formula & system & method & remark & result \\
\hline
gaseous trimethoxy(phenyl)silane (SiPh(OMe)3) & C atom (bonded to H and 2 C; C-C 1.39 to 1.40 Å; one of 2 alike), isolated molecule & PBEsol ΔSCF on r²SCAN+rVV10 geometries & - & core-level C 1s binding energy (from the vacuum level, calibrated to one measured line) 290.14 eV; core-level C 1s binding-energy shift (relative to C bonded to 4 H in gaseous CH4) -0.70 eV \\
a single Co adatom on Cu(100) & - & r²SCAN+rVV10 & this method missed its lab check on barriers & hopping diffusion barrier in the easiest direction 0.624 eV; barrier for exchange with a surface atom 0.934 eV \\
monoclinic HfO$_2$ & hafnium-site silicon, minimum-energy configuration at every charge state & HSE06 & not checked against measurements & transition level above valence band (+1/0) 0.69 eV; pressure coefficient of the transition level's height above the valence band (+1/0) 20 meV/GPa; pressure coefficient of the transition level's depth below the conduction band (+1/0) -20 meV/GPa \\
transition state of the gas-phase abstraction Ni(tmeda)Cl2 + CH3 → Ni(CH3N(CH2)CH2CH2N(CH3)CH3)Cl2 + CH4 & doublet path; tmeda: tetramethylethylenediamine & ωB97X-D3(BJ) & spin-contaminated & C-H distance (breaking bond) 1.35 Å; C-H Mayer bond order (breaking bond) 0.44; C-H distance (forming bond) 1.51 Å; C-H Mayer bond order (forming bond) 0.31 \\